First-principles data

ordered Ga0.125Al0.875N [Cm, No. 8], Li atom occupying a Ga lattice site (LiGa), atomically ordered alloy | r2SCAN | QTAIM charge of the Li atom with the defect in the -2 charge state: 0.87 e